First-principles data

According to HSE06+BSE, the (111) surface of Na2PdH6 (Fm-3m) (4.2 Å film) (remark: doubtful: the result may have an error that comes from the set-up or the analysis) has an energy of the lowest bright exciton of 3.229 eV.